{"formula": "TiCrN2", "sg": "P4/mmm", "case": "(110) surface, 4.2 Å film", "xc": "GGA-PBE", "E_vac − E_F [eV]": 3.15}
{"formula": "Ca2ZnSn", "sg": "Amm2", "case": "(010) surface, 6.5 Å film", "xc": "GGA-PBE", "E_vac − E_F [eV]": 2.95}
{"formula": "CaHfSi2", "sg": "Amm2", "case": "(010) facet, thickness t = 6.0 Å", "xc": "rVV10", "E_vac − E_F [eV]": 3.89}
{"formula": "rock-salt hafnium(III) nitride", "sg": "Fm-3m", "case": "(001) facet, thickness t = 9.0 Å", "xc": "PW91", "E_vac − E_F [eV]": 2.26, "observed": "HfN (Fm-3m): work function 3.7 eV"}
{"formula": "niobium(IV) sulfide", "case": "atomically thin sheet", "xc": "rSCAN", "E_vac − E_F [eV]": 6.24}
{"formula": "GaAl2As3", "sg": "Immm", "case": "(001) facet, thickness t = 5.6 Å", "xc": "GGA-PBEsol", "E_vac − E_F [eV]": 4.70}
{"formula": "MoWSi4", "sg": "Cmmm", "case": "(100) surface, 9.0 Å film", "xc": "GGA-PBEsol", "E_vac − E_F [eV]": 4.37}
{"formula": "FeCoNi", "sg": "I4mm", "case": "(100) facet, thickness t = 4.9 Å", "xc": "r2SCAN meta-GGA", "E_vac − E_F [eV]": 4.47}
{"formula": "elemental cadmium", "case": "(111)-cut slab, ≈13 Å thick, Cd → Ge substitution at the outermost Cd sites", "xc": "GGA-PBEsol", "E_vac − E_F [eV]": 4.26}
{"formula": "hafnium monosilicide", "case": "(100)-cut slab, with a thickness of about 14 Å", "xc": "GGA-PBEsol", "E_vac − E_F [eV]": 2.83}
{"formula": "ordered PdTe0.5S1.5", "sg": "P2_1", "case": "(001) facet, thickness t = 6.2 Å", "xc": "r2SCAN meta-GGA", "remark": "doubtful: the cells may differ in a second way, such as a distortion that only some of them made, so their differences needn't come from the stated change", "E_vac − E_F [eV]": 5.13}
{"formula": "Zn2PBr", "case": "Se_P in a sheet, with 25% selenium", "xc": "rev-vdW-DF2", "remark": "doubtful", "E_vac − E_F [eV]": 3.05}
{"formula": "CaGeSi", "sg": "R3m", "case": "(11-20) facet, thickness t = 11.8 Å", "xc": "r2SCAN meta-GGA", "E_vac − E_F [eV]": 3.10}
{"formula": "Ru2NiAl3", "sg": "Cmmm", "case": "(010) surface, 12.3 Å film", "xc": "GGA-PBE", "E_vac − E_F [eV]": 4.86}
{"formula": "Sc2CuGeN4", "sg": "P-6m2", "case": "(11-20) facet, thickness t = 5.1 Å", "xc": "vdW-DF", "E_vac − E_F [eV]": 3.87}
{"formula": "TaNbCTe", "sg": "Imm2", "case": "(100) facet, thickness t = 9.6 Å", "xc": "GGA-PBE", "E_vac − E_F [eV]": 4.25}